When CH₃CH₂I* → CH₂CH₂I* + H* on Ru(0001) at an hfac precoverage of 1.3 nm⁻² (1.59 nm² cell, hfac: hexafluoroacetylacetonate) is calculated with RPBE//rev-vdW-DF2 (remark: a reactant or product has no intact minimum; the clean surface's cell may differ in width; the clean surface's value is doubtful; further bonds break past the saddle), the transition-state energy relative to that on the clean surface, both referenced to the gas phase is -0.05 eV.

We ran RPBE//rev-vdW-DF2 on the dissociation of adsorbed CH₃OH to adsorbed CH₃ and OH on the Mo(321) surface with C₆H₆ preadsorbed at a coverage of 1.2 nm⁻² (surface cell area 1.67 nm²) (remark: the clean surface's cell may differ in width) and found that its transition-state energy relative to that on the clean surface, both referenced to the gas phase is 0.12 eV.

When the reaction Ni(iPr-amd)2* → Ni(CH3CH(CH2)NC(CH3)NCH(CH3)CH3)(iPr-amd)* + H* on Al/Ni-terminated NiAl(110) precovered with 3.0 C2H5 per nm² (1.64 nm² cell, iPr-amd: N,N'-diisopropylacetamidinate) is calculated with optB88-vdW//rev-vdW-DF2 (remark: the same calculation in rev-vdW-DF2 missed its lab check on clean surfaces' barriers; the surface itself rearranges; the clean surface was searched harder than the layer; it binds differently on the clean surface), the transition-state energy relative to that on the clean surface, both referenced to the gas phase is 0.97 eV.

We ran optB88-vdW//rev-vdW-DF2 on Ir(acac)(CO)₂(a) → Ir(CO)₂(a) + acac(a) on Si-covered Ir(211), 2.2 Si per nm² (1.82 nm² cell, acac: acetylacetonate) (remark: the same calculation in rev-vdW-DF2 missed its lab check on clean surfaces' barriers; the saddle has no imaginary mode on a rigid slab; it binds differently on the clean surface) and found that its transition-state energy relative to that on the clean surface, both referenced to the gas phase is 1.61 eV.

We ran rev-vdW-DF2 on the formation of CHOH* and O* from HCOOH* on the Rh(111) slab with EtCp preadsorbed at a surface density of 1.9 nm⁻² (surface cell area 1.57 nm²) (remark: this method missed its lab check on clean surfaces' barriers; the clean surface's cell may differ in width) and found that its transition-state energy relative to that on the clean surface, both referenced to the gas phase is -0.07 eV.

When SiH₃N(CH₃)₂(ads) → SiH₂N(CH₃)₂(ads) + H(ads) on TiSi₂(111) (C54 phase, Si termination, Cl precoverage 10.3 nm⁻²) (surface cell area 1.36 nm²) is calculated with RPBE//rev-vdW-DF2 (remark: the layer has a lower arrangement that the search missed; the surface itself rearranges; counts from the reactant's rearranged layer; the top may be too high, as its layer is in a higher form than the reactant's; may include a further rebuilding of the surface; it binds differently on the clean surface), the transition-state energy relative to that on the clean surface, both referenced to the gas phase is 2.70 eV.

When the reaction Cu(P(CH3)3)(acac)* → Cu(CH3C(O)CHC(CH2)O)(P(CH3)3)* + H* on Al-terminated θ-CuAl2(001) precovered with 16.4 H per nm² (1.83 nm² cell, acac: acetylacetonate) is calculated with r2SCAN+rVV10//rev-vdW-DF2 (remark: the same calculation in rev-vdW-DF2 missed its lab check on clean surfaces' barriers; the surface itself rearranges; the layer rearranges into a higher form than its reference, and a lower one may exist; may include a further rebuilding of the surface; a lower path, on which other bonds change too, may exist; the clean surface was searched harder than the layer), the transition-state energy relative to that on the clean surface, both referenced to the gas phase is 1.41 eV.

When the reaction SiH₃Cl* → SiH₃* + Cl* on Co/Si-terminated CoSi(100) precovered with 1.9 (Cp) per nm² (surface cell area 1.56 nm²) is calculated with rev-vdW-DF2 (remark: this method missed its lab check on clean surfaces' barriers; the barrier may be too high, as the path starts above the reactants' lowest state; the clean surface's value is doubtful; the clean surface's cell may differ in width), the transition-state energy relative to that on the clean surface, both referenced to the gas phase is 0.08 eV.

When the reaction Sc(Me-amd)Cp2* → ScCp2* + Me-amd* on Al/Sc-terminated Al3Sc(111) precovered with 10.3 Sc per nm² (2.03 nm² cell, Me-amd: N,N'-dimethylacetamidinate) is calculated with optB88-vdW//rev-vdW-DF2 (remark: the same calculation in rev-vdW-DF2 missed its lab check on clean surfaces' barriers; the barrier may be far too high, as the path may not begin at the reactant's lowest pose; it binds differently on the clean surface; the clean surface's value is doubtful), the transition-state energy relative to that on the clean surface, both referenced to the gas phase is -2.08 eV.

When the reaction Co(acac)3* → Co(acac)2* + acac* on Si-terminated CoSi2(111) precovered with 6.1 H per nm² (1.49 nm² cell, acac: acetylacetonate) is calculated with RPBE//rev-vdW-DF2 (remark: DFT didn't follow the whole path; the clean surface's value is doubtful), the transition-state energy relative to that on the clean surface, both referenced to the gas phase is 0.51 eV.

We ran RPBE//rev-vdW-DF2 on loss of H from Si₂H₆* giving SiH₃SiH₂* + H* on Si-terminated MnP-type RhSi(011), axes b < a < c, pre-dosed with 12.6 Si per nm² (surface cell area 1.58 nm²) (remark: the search may have missed a lower arrangement of the layer; the clean surface was searched harder than the layer; it binds differently on the clean surface) and found that its transition-state energy relative to that on the clean surface, both referenced to the gas phase is 0.48 eV.

We ran r2SCAN+rVV10//rev-vdW-DF2 on the dissociation of adsorbed SiHCl₃ into adsorbed SiCl₃ and adsorbed H on the Si-terminated (011) surface of IrSi (b < a < c setting) precovered with 19.1 Ir per nm² (surface cell area 1.57 nm²) (remark: the same calculation in rev-vdW-DF2 missed its lab check on clean surfaces' barriers; it binds differently on the clean surface; further bonds break past the saddle) and found that its transition-state energy relative to that on the clean surface, both referenced to the gas phase is -0.05 eV.